DFT results

Formula	Space group	System	Method	Result
CuNd3GeS7	P63, hexagonal	(11-20) surface plane, terminated by a half layer of Cu2Ge2S2, with 2 S beneath	r2SCAN	outer atoms move out from slab middle (Cu) -0.29 Å; outer atoms move out from slab middle (S) -0.29 Å; outer atoms move out from slab middle (Ge) -0.97 Å
Heusler AlNbRu2	-	(110) surface plane, AlNbRu2-terminated, with AlNbRu2 beneath	r2SCAN	outer atoms move out from slab middle (Ru) -0.13 Å; outer atoms move out from slab middle (Nb) -0.02 Å; outer atoms move out from slab middle (Al) 0.09 Å
sulvanite VCu3S4	-	(110) surface plane, terminated by a half layer of Cu, with S beneath	r2SCAN	outer atoms move out from slab middle (Cu) -0.30 Å
Ag2Mo2O7	P-1	(010) surface, ending in O over O and Ag	r2SCAN	outer atoms move out from slab middle (O) 0.10 Å
GaZn2O2N	Cmc21, orthorhombic	(010) surface plane, GaZn2O2N-terminated, with GaZn2O2N beneath	r2SCAN	outer atoms move out from slab middle (O) -0.06 Å; outer atoms move out from slab middle (Zn) -0.29 Å; outer atoms move out from slab middle (N) 0.12 Å; outer atoms move out from slab middle (Ga) -0.34 Å
TiTe5	Cmcm	(021) surface, ending in half a plane of Te over half a plane of Te and Te	r2SCAN+rVV10	outer atoms move out from slab middle (Te) -0.24 Å
Sr5As2OS	P4/mmm	(101) surface, ending in half a plane of Sr2O over Sr	r2SCAN+rVV10	outer atoms move out from slab middle (O) -0.13 Å
Pd2TiIn	Fm-3m	(110) surface, ending in Pd2TiIn over Pd2TiIn	r2SCAN	outer atoms move out from slab middle (Pd) -0.13 Å; outer atoms move out from slab middle (Ti) -0.12 Å; outer atoms move out from slab middle (In) 0.18 Å
chalcopyrite ZnGeAs2	-	(101) surface plane, terminated by a half layer of As, with Zn, As and Ge beneath	r2SCAN	outer atoms move out from slab middle (As) -0.20 Å
PtLaO3	Pbcm, orthorhombic	(010) surface plane, LaO2-terminated, with Pt beneath	r2SCAN	outer atoms move out from slab middle (La) -0.33 Å; outer atoms move out from slab middle (O) 0.02 Å
CoTiB3	Cmcm, orthorhombic	(001) surface plane, CoTiB3-terminated, with CoTiB3 beneath	r2SCAN	outer atoms move out from slab middle (Ti) 0.02 Å; outer atoms move out from slab middle (Co) -0.29 Å
C3H6KO7P	P212121, orthorhombic	(001) surface plane, H-terminated, with a half layer of H, O (out of CO), H, C (out of CO), a half layer of H and CP beneath	r2SCAN+rVV10	outer atoms move out from slab middle (H) -0.23 Å
MoLaO4F	C2/m, monoclinic	(11-1) surface plane, O-terminated, with MoO and O beneath	r2SCAN	outer atoms move out from slab middle (O) -0.09 Å
Mn2ErSi2	I4/mmm, tetragonal	(103) surface plane, Mn-terminated, with Si beneath	r2SCAN	outer atoms move out from slab middle (Mn) -0.07 Å
cristobalite-type GeO2	P41212, tetragonal	(001) surface plane, O-terminated, with Ge beneath	r2SCAN	outer atoms move out from slab middle (O) -0.56 Å
TlSbTe2	R-3m, rhombohedral	(10-14) surface plane, Te-terminated, with TlSb beneath	r2SCAN+rVV10	outer atoms move out from slab middle (Te) -0.04 Å
Ni7Co2	P-31m, trigonal	(0001) surface plane, terminated by 3 Ni, with Co2Ni beneath	r2SCAN	outer atoms move out from slab middle (Ni) -0.02 Å
Sr3Sn2O7	Cmcm	(001) surface, ending in half a plane of O over Sr3Sn2O3	r2SCAN	outer atoms move out from slab middle (O) -0.34 Å
D8₈ Mn5Si3	-	(0001) surface plane, terminated by a half layer of Mn, with Mn3Si3 beneath	r2SCAN	outer atoms move out from slab middle (Mn) 0.01 Å
Ga2ZnIrSc4	R-3m, rhombohedral	(10-11) surface plane, terminated by a half layer of Zn, with Sc beneath	r2SCAN	outer atoms move out from slab middle (Zn) -0.12 Å
InPd2Pr2	P4/mbm, tetragonal	(110) surface plane, terminated by a half layer of In, with Pr beneath	r2SCAN	outer atoms move out from slab middle (In) -0.23 Å
V8Cr2Ir	C2/m	(51-1) surface, ending in V8Cr2Ir over V8Cr2Ir	r2SCAN	outer atoms move out from slab middle (V) -0.04 Å; outer atoms move out from slab middle (Cr) -0.13 Å; outer atoms move out from slab middle (Ir) -0.12 Å
Cr2C	Pbcn	(111) surface, ending in Cr over Cr and Cr	r2SCAN	outer atoms move out from slab middle (Cr) -0.09 Å
Ti2Ge3Si	C2221	(110) surface, ending in half a plane of Ge over half a plane of Ge and 2 Ti	r2SCAN	outer atoms move out from slab middle (Ge) -0.38 Å